Relaxed structures from a DFT study of interstitial Cu at the P core of the perfect 60° dislocation in InP (F-43m)

They can include metastable forms and reference structures, such as a clean host or a free molecule. Learned potentials proposed many of the starting structures, and made any amorphous part.

The defect in the dipole's cell (CuIn288P288, charge +1), relaxed in r2SCAN:
577
Lattice="19.6787 -20.5315 -0.9592 23.5939 20.5315 0.4259 0 0 16.707" pbc="T T T"
P 23.937 -3.852 -0.062
In 19.06 -2.98 -0.068
In 26.346 -2.991 -0.055
P 16.715 -3.88 0.036
P 21.715 -7.259 0.123
P 29.09 -7.185 0.141
In 24.121 -6.413 0.09
P 31.574 -3.566 0.094
P 21.525 -17.536 0.203
In 23.987 -16.665 0.189
P 24.142 -14.098 0.215
In 26.59 -13.279 0.214
P 26.649 -10.688 0.184
In 21.78 -9.82 0.197
In 29.073 -9.794 0.226
In 16.911 -6.421 0.206
In 31.517 -6.221 0.196
P 11.406 -0.608 0.197
In 16.808 -16.675 0.269
P 16.95 -14.121 0.337
In 19.346 -13.241 0.26
P 19.381 -10.685 0.26
In 14.624 -9.841 0.399
P 14.551 -7.309 0.414
In 34.201 -2.889 0.411
P 12.246 -10.707 0.533
In 12.048 -3.06 0.482
In 9.825 -6.617 0.644
P 42.127 -0.463 0.584
In 37.467 0.441 0.616
P 34.996 -0.413 0.698
P 7.411 -7.332 0.766
P 9.799 -4.126 0.804
P 38.004 2.96 0.769
In 5.341 -2.94 0.931
In 33.452 4.069 0.943
In 35.86 7.308 0.889
P 33.444 6.575 1.002
P 6.036 -0.456 1.134
In 1.303 0.467 1.106
P 31.093 3.187 1.07
In 31.018 10.683 1.107
In 8.572 0.371 1.155
P 9.239 2.881 1.198
In 28.663 7.353 1.176
P 28.621 9.876 1.208
In 11.805 3.625 1.327
P 11.784 6.265 1.27
P 26.315 6.422 1.305
In 14.201 7.222 1.334
P 14.213 9.833 1.264
P 21.49 9.814 1.345
In 16.651 10.678 1.33
In 23.887 10.692 1.308
P 23.948 13.249 1.346
P 16.725 13.26 1.33
In 26.341 14.147 1.296
In 26.452 3.877 1.359
P 19.127 6.391 1.391
In 21.531 7.254 1.374
In 19.172 14.096 1.369
P 19.395 16.658 1.436
P 26.532 16.697 1.393
In 21.851 17.548 1.439
P 14.924 -0.549 1.453
P 16.889 2.957 1.484
P 24.112 2.958 1.474
In 19.293 3.828 1.491
In 17.273 0.401 1.631
P 22.164 -0.467 1.721
P 29.322 -0.42 1.714
In 24.528 0.425 1.711
P 20.285 -3.853 2.041
In 22.668 -2.994 2.001
In 31.422 0.862 2.022
P 27.68 -3.804 2.07
In 15.501 -3.005 2.103
In 30.12 -2.894 2.12
P 25.377 -7.253 2.188
In 20.491 -6.405 2.205
In 27.796 -6.381 2.212
P 17.938 -17.566 2.347
In 20.359 -16.66 2.296
P 20.526 -14.102 2.341
In 22.943 -13.237 2.305
P 22.994 -10.672 2.286
P 30.279 -10.721 2.322
In 25.416 -9.829 2.266
P 18.112 -7.276 2.295
P 32.729 -7.16 2.307
In 15.806 -13.229 2.437
In 18.191 -9.823 2.353
P 15.807 -10.69 2.476
In 13.36 -6.471 2.516
In 35.201 -6.386 2.456
P 13.22 -3.947 2.533
P 35.387 -3.808 2.506
In 11.052 -9.909 2.639
In 37.903 -2.989 2.568
P 11.017 -7.4 2.711
P 38.557 -0.482 2.698
In 41.006 0.438 2.678
In 34.045 0.684 2.828
In 6.281 -6.446 2.872
In 8.764 -3.182 2.922
In 36.952 3.924 2.871
P 6.365 -3.911 2.998
P 34.56 3.165 3.009
P 37.015 6.451 2.962
In 32.262 7.375 3.107
P 2.438 -0.43 3.186
In 4.908 0.457 3.216
P 5.482 2.987 3.241
In 29.919 4.05 3.172
P 32.222 9.887 3.179
P 9.519 -0.74 3.276
In 7.988 3.794 3.268
P 8.108 6.377 3.275
P 29.871 6.558 3.251
In 10.567 7.193 3.343
In 13.005 10.749 3.337
In 27.446 10.724 3.309
In 13.559 0.256 3.422
P 13.149 2.841 3.417
P 15.459 6.373 3.435
In 25.119 7.28 3.398
P 17.864 9.812 3.423
P 25.069 9.829 3.39
In 20.285 10.668 3.433
P 27.478 13.261 3.372
In 22.777 14.113 3.442
P 27.649 3.01 3.454
In 15.563 3.788 3.525
P 22.741 6.394 3.465
In 17.883 7.237 3.468
P 20.361 13.233 3.453
P 23 16.67 3.518
In 25.419 17.588 3.493
P 20.53 2.964 3.596
In 22.908 3.84 3.553
P 18.546 -0.46 3.761
P 25.763 -0.473 3.833
In 20.922 0.42 3.776
In 28.08 0.499 3.764
P 23.937 -3.854 4.114
In 19.056 -2.978 4.109
In 26.345 -2.99 4.122
P 16.712 -3.88 4.21
P 21.715 -7.261 4.299
P 29.091 -7.192 4.316
In 24.121 -6.416 4.265
P 31.574 -3.569 4.27
P 21.514 -17.536 4.381
In 16.809 -16.674 4.445
In 23.97 -16.661 4.369
P 24.139 -14.094 4.394
In 26.582 -13.259 4.398
In 19.346 -13.242 4.436
P 19.381 -10.686 4.436
P 26.645 -10.675 4.365
In 21.78 -9.821 4.373
In 29.078 -9.804 4.397
In 16.909 -6.419 4.383
In 31.517 -6.225 4.372
P 11.416 -0.625 4.403
P 16.949 -14.119 4.516
In 14.624 -9.841 4.577
P 14.55 -7.309 4.591
In 12.058 -3.077 4.645
In 34.2 -2.89 4.587
P 12.248 -10.711 4.71
In 9.825 -6.621 4.817
P 42.128 -0.464 4.758
In 37.465 0.441 4.793
P 7.41 -7.334 4.941
P 34.995 -0.413 4.875
P 38.004 2.961 4.946
P 9.803 -4.133 4.975
In 5.344 -2.939 5.104
In 33.452 4.067 5.119
In 35.861 7.305 5.066
P 31.094 3.184 5.246
P 33.445 6.572 5.179
P 6.028 -0.453 5.31
In 8.554 0.385 5.324
In 1.305 0.466 5.274
In 31.018 10.682 5.283
P 9.212 2.894 5.359
P 11.777 6.254 5.437
In 28.663 7.352 5.353
P 14.209 9.826 5.438
P 28.62 9.875 5.384
In 11.79 3.61 5.471
In 26.452 3.877 5.538
P 26.315 6.421 5.483
In 14.191 7.212 5.505
In 21.524 7.25 5.549
P 21.486 9.811 5.521
In 16.647 10.674 5.505
In 23.884 10.691 5.484
P 23.947 13.247 5.522
P 16.723 13.256 5.506
In 19.17 14.094 5.544
In 26.34 14.148 5.472
P 14.923 -0.557 5.625
P 16.862 2.955 5.64
P 19.119 6.388 5.565
P 19.394 16.656 5.611
P 26.534 16.697 5.568
In 21.85 17.548 5.613
P 24.112 2.957 5.654
In 19.271 3.824 5.661
In 17.265 0.403 5.805
P 22.17 -0.469 5.896
P 29.322 -0.42 5.891
In 24.532 0.425 5.888
P 20.285 -3.855 6.216
P 27.68 -3.805 6.246
In 22.668 -2.996 6.177
In 31.422 0.86 6.202
In 15.501 -3.007 6.279
In 30.119 -2.894 6.295
In 25.414 -9.825 6.448
P 25.376 -7.251 6.367
In 20.491 -6.406 6.381
In 27.796 -6.382 6.385
P 17.934 -17.567 6.524
In 20.354 -16.66 6.476
P 20.524 -14.102 6.519
In 22.941 -13.236 6.484
P 22.993 -10.671 6.464
P 30.278 -10.729 6.498
In 18.191 -9.825 6.529
P 18.111 -7.279 6.469
P 32.729 -7.165 6.483
In 15.805 -13.225 6.616
In 35.2 -6.389 6.632
P 15.804 -10.684 6.659
In 13.361 -6.472 6.695
P 13.22 -3.949 6.712
P 35.386 -3.811 6.683
In 37.902 -2.991 6.744
In 11.052 -9.913 6.814
P 11.019 -7.406 6.884
P 38.556 -0.484 6.874
In 41.005 0.436 6.851
In 6.28 -6.449 7.045
In 34.046 0.685 7.006
In 36.953 3.925 7.048
In 8.764 -3.184 7.085
P 37.015 6.452 7.141
P 6.365 -3.914 7.171
P 34.56 3.166 7.186
In 29.921 4.049 7.348
In 32.262 7.374 7.283
P 9.51 -0.739 7.438
P 2.426 -0.431 7.36
In 4.889 0.461 7.382
P 5.471 2.987 7.416
In 7.976 3.798 7.431
P 29.872 6.556 7.427
P 32.221 9.886 7.354
P 8.103 6.379 7.452
In 10.566 7.183 7.507
In 13.004 10.744 7.51
In 27.444 10.722 7.485
P 27.476 13.26 7.548
In 13.529 0.257 7.565
P 13.135 2.841 7.584
P 27.651 3.009 7.631
P 15.453 6.367 7.609
P 22.737 6.393 7.64
In 17.877 7.233 7.642
In 25.116 7.278 7.574
P 17.861 9.808 7.598
P 25.067 9.827 7.566
In 20.282 10.665 7.609
P 20.359 13.23 7.63
In 22.774 14.111 7.617
In 15.553 3.781 7.692
In 22.897 3.839 7.728
P 22.997 16.668 7.693
In 25.416 17.586 7.665
P 20.516 2.962 7.768
P 18.557 -0.464 7.925
In 20.928 0.42 7.948
In 28.08 0.498 7.941
P 25.763 -0.474 8.011
P 23.937 -3.853 8.291
In 19.057 -2.982 8.284
In 26.346 -2.992 8.298
In 24.12 -6.414 8.444
P 16.715 -3.89 8.382
P 31.574 -3.568 8.446
In 23.968 -16.662 8.547
P 26.645 -10.681 8.545
P 21.715 -7.261 8.476
P 29.09 -7.189 8.491
In 31.516 -6.223 8.546
P 21.512 -17.537 8.559
In 16.809 -16.676 8.623
P 24.137 -14.096 8.574
In 26.582 -13.268 8.58
In 19.346 -13.242 8.614
P 19.38 -10.686 8.613
In 21.78 -9.821 8.551
In 29.074 -9.799 8.567
In 16.911 -6.427 8.558
P 11.397 -0.614 8.58
P 16.95 -14.121 8.692
In 14.619 -9.829 8.76
P 14.543 -7.294 8.782
In 12.054 -3.063 8.814
In 34.2 -2.889 8.763
P 12.246 -10.706 8.89
P 42.122 -0.465 8.934
In 9.825 -6.631 8.986
In 37.467 0.441 8.97
P 7.409 -7.337 9.115
P 9.809 -4.142 9.135
P 34.996 -0.413 9.052
P 38.004 2.96 9.124
In 35.861 7.309 9.245
In 5.336 -2.947 9.273
In 33.453 4.069 9.297
In 1.295 0.466 9.449
P 31.095 3.188 9.424
P 33.445 6.575 9.357
P 6 -0.456 9.479
In 8.509 0.381 9.467
P 9.198 2.882 9.518
In 28.662 7.35 9.529
In 31.017 10.679 9.458
In 11.768 3.592 9.639
P 11.775 6.24 9.61
P 14.208 9.82 9.614
P 28.619 9.874 9.56
In 26.337 14.144 9.648
P 14.96 -0.582 9.742
In 26.451 3.876 9.712
P 19.116 6.384 9.739
P 26.314 6.42 9.658
In 14.189 7.206 9.679
In 21.522 7.247 9.726
P 21.484 9.808 9.696
In 16.646 10.67 9.681
In 23.882 10.688 9.661
P 23.944 13.245 9.698
P 16.722 13.253 9.682
In 19.168 14.091 9.721
P 26.527 16.694 9.742
P 16.847 2.945 9.816
P 24.111 2.956 9.826
In 19.262 3.82 9.838
P 19.391 16.654 9.788
In 21.847 17.546 9.788
In 17.291 0.396 9.971
P 22.166 -0.468 10.074
P 29.323 -0.42 10.068
In 24.53 0.424 10.065
P 20.287 -3.854 10.392
P 27.681 -3.805 10.423
In 22.669 -2.994 10.354
In 31.423 0.862 10.376
P 25.377 -7.251 10.544
In 15.51 -3.023 10.453
In 30.12 -2.894 10.473
P 22.993 -10.672 10.642
In 25.414 -9.826 10.625
P 18.112 -7.278 10.648
In 20.492 -6.406 10.558
In 27.796 -6.382 10.562
P 17.936 -17.568 10.702
In 20.356 -16.661 10.655
P 20.525 -14.103 10.697
In 22.941 -13.237 10.663
P 30.276 -10.716 10.67
In 18.192 -9.825 10.706
P 32.729 -7.159 10.659
In 15.806 -13.228 10.79
P 15.807 -10.688 10.831
In 35.202 -6.386 10.807
In 13.35 -6.438 10.882
P 13.201 -3.9 10.911
P 35.387 -3.808 10.859
In 37.904 -2.99 10.921
In 11.053 -9.902 10.995
In 41.008 0.436 11.031
P 11.015 -7.391 11.066
P 38.558 -0.483 11.051
In 6.277 -6.458 11.22
In 8.759 -3.218 11.239
In 34.046 0.684 11.182
In 36.952 3.924 11.226
P 6.356 -3.923 11.342
P 37.015 6.451 11.317
P 34.56 3.165 11.363
P 2.413 -0.432 11.535
In 29.92 4.052 11.525
In 32.263 7.379 11.461
P 32.223 9.892 11.532
P 9.436 -0.755 11.584
In 4.869 0.462 11.552
P 5.472 2.982 11.593
In 7.988 3.762 11.606
P 8.104 6.354 11.634
P 29.872 6.56 11.604
In 10.547 7.203 11.646
In 13.663 0.19 11.734
P 25.066 9.826 11.742
In 27.444 10.719 11.661
In 13.006 10.752 11.681
P 27.473 13.256 11.724
P 13.086 2.784 11.789
P 27.65 3.011 11.806
P 15.447 6.35 11.787
P 22.737 6.392 11.816
In 17.878 7.223 11.818
In 25.116 7.277 11.75
P 17.859 9.801 11.775
In 20.281 10.661 11.785
P 20.357 13.227 11.806
In 22.773 14.108 11.794
In 25.41 17.583 11.84
P 20.521 2.962 11.938
In 15.563 3.759 11.889
In 22.902 3.838 11.901
P 22.993 16.666 11.869
P 18.549 -0.463 12.11
In 20.924 0.419 12.129
In 28.08 0.5 12.118
P 25.763 -0.473 12.188
P 23.937 -3.852 12.468
In 19.062 -2.981 12.461
In 26.347 -2.991 12.475
In 24.121 -6.413 12.62
P 16.718 -3.885 12.562
P 31.574 -3.568 12.624
P 11.385 -0.586 12.597
P 21.519 -17.536 12.738
In 23.977 -16.665 12.728
P 26.646 -10.683 12.721
In 21.78 -9.82 12.728
In 29.073 -9.801 12.748
P 21.715 -7.26 12.653
P 29.091 -7.19 12.669
In 16.912 -6.426 12.737
In 31.517 -6.223 12.724
In 16.809 -16.676 12.8
P 24.141 -14.098 12.75
In 26.586 -13.269 12.754
In 19.346 -13.242 12.791
P 19.381 -10.686 12.791
P 16.95 -14.121 12.868
In 14.622 -9.836 12.929
P 14.547 -7.302 12.943
In 34.201 -2.889 12.941
P 12.246 -10.706 13.066
In 12.033 -3.079 13.052
P 42.128 -0.463 13.113
In 37.468 0.44 13.147
Cu 11.144 1.645 13.06
In 9.827 -6.61 13.171
P 34.996 -0.413 13.228
P 7.412 -7.325 13.294
P 9.775 -4.111 13.333
P 38.004 2.96 13.301
In 35.86 7.308 13.42
In 5.321 -2.98 13.452
In 33.452 4.069 13.473
P 33.444 6.575 13.533
In 1.303 0.467 13.634
P 31.094 3.186 13.6
In 31.02 10.688 13.636
P 5.934 -0.485 13.659
In 8.411 0.302 13.673
P 9.239 2.788 13.665
In 28.664 7.355 13.706
P 28.622 9.879 13.737
P 11.797 6.404 13.797
P 26.316 6.422 13.835
P 14.223 9.863 13.792
In 23.882 10.686 13.837
In 26.332 14.136 13.825
In 12.05 3.892 13.946
In 26.452 3.878 13.889
P 19.119 6.386 13.917
In 21.525 7.248 13.902
In 14.254 7.27 13.863
P 21.484 9.809 13.874
In 16.665 10.691 13.858
P 23.94 13.242 13.875
P 16.729 13.269 13.859
In 19.176 14.099 13.898
P 26.512 16.684 13.919
P 14.924 -0.558 13.985
P 16.869 2.949 14.002
P 24.112 2.958 14.002
In 19.281 3.823 14.01
P 19.396 16.66 13.965
In 21.852 17.549 13.967
P 29.323 -0.419 14.245
In 17.28 0.397 14.157
In 24.53 0.425 14.242
P 22.166 -0.467 14.252
In 22.669 -2.994 14.531
P 20.286 -3.853 14.57
P 27.68 -3.805 14.6
In 15.513 -3.016 14.632
In 30.12 -2.894 14.65
In 31.422 0.862 14.554
P 25.377 -7.251 14.72
In 20.493 -6.405 14.735
In 27.796 -6.382 14.74
In 20.357 -16.66 14.832
In 22.941 -13.236 14.838
P 22.994 -10.671 14.817
In 25.415 -9.826 14.801
P 18.113 -7.277 14.826
P 32.73 -7.156 14.838
P 17.937 -17.567 14.879
P 20.525 -14.103 14.873
P 30.277 -10.705 14.857
In 18.191 -9.824 14.883
In 15.806 -13.228 14.966
P 15.806 -10.688 15.004
In 13.36 -6.472 15.049
In 35.203 -6.384 14.987
P 35.388 -3.806 15.037
P 13.227 -3.94 15.087
In 37.905 -2.989 15.099
In 11.051 -9.904 15.169
P 11.014 -7.393 15.241
P 38.558 -0.482 15.228
In 41.008 0.436 15.208
In 6.28 -6.452 15.404
In 34.046 0.685 15.359
In 36.952 3.925 15.402
P 6.353 -3.917 15.529
In 8.748 -3.18 15.465
P 34.559 3.166 15.539
P 37.015 6.452 15.493
In 32.262 7.378 15.637
P 2.425 -0.43 15.721
In 29.92 4.051 15.701
P 32.221 9.891 15.708
P 9.5 -0.734 15.784
In 4.887 0.461 15.768
P 5.504 2.98 15.763
In 8.037 3.743 15.799
P 8.121 6.342 15.793
P 29.871 6.559 15.781
In 27.445 10.722 15.839
In 10.554 7.221 15.91
In 25.118 7.279 15.927
P 25.068 9.828 15.919
In 13.009 10.756 15.872
P 27.476 13.259 15.901
In 13.571 0.26 15.957
P 13.211 2.868 15.999
P 27.65 3.011 15.983
P 15.473 6.385 15.971
P 22.739 6.393 15.993
In 17.898 7.246 16.001
P 17.869 9.819 15.954
In 20.29 10.671 15.965
P 20.362 13.235 15.984
In 22.778 14.114 15.973
P 22.998 16.67 16.049
In 25.417 17.586 16.025
P 20.524 2.964 16.119
In 15.626 3.804 16.082
In 22.904 3.839 16.079
P 18.545 -0.462 16.29
In 20.922 0.421 16.305
In 28.079 0.499 16.295
P 25.762 -0.473 16.365
